Simulation summary

crystal & space group & case & theory & remark & result \\
\hline
GeSi & No. 187 & under uniaxial strain of -1.6% in the [11-20] direction & Tersoff (force field) & - & ΔE vs. the undeformed cell 2.419 meV per atom; σ (uniaxial, tension positive) -2.259 GPa \\
indium phosphate & No. 141 & - & DFT (r2SCAN) & doubtful: it includes the strain energy of another functional's geometry & enthalpy of formation -2.26 eV per atom \\
Ag3Bi intermetallic & No. 221 & - & optB88-vdW & doubtful: differences from other cells or methods may come from unequal k-meshes, smearings or other settings; without LO-TO splitting & highest-frequency Γ mode without LO–TO splitting 127 cm^-1 \\
spinel cobalt rhodite & - & at 2 GPa & RPBE+U & - & magnetic moment 0.43 μ_B/atom \\
Eu2SmGa11 intermetallic & No. 12 & - & PBE+U & - & lattice parameter along the a axis 11.06 Å; unit-cell parameter b 12.97 Å; c lattice constant 4.403 Å; β (conventional cell) 113.2 degrees \\
gallium aluminum nitride GaAlN2 & No. 156 & (0001) in-plane biaxial strain of -2% & DFT (PBEsol) & - & calculated band gap 2.91 eV \\
VFeN2 & P-4m2 & - & DFT (r2SCAN) & - & magnetic moment 0.77 μ_B/atom \\
barium hexafluorostannate & No. 148 & - & revPBE & doubtful: it relaxed to a cell whose proportions differ from the given one's by over 8% & conduction-band effective mass 0.90 m₀ \\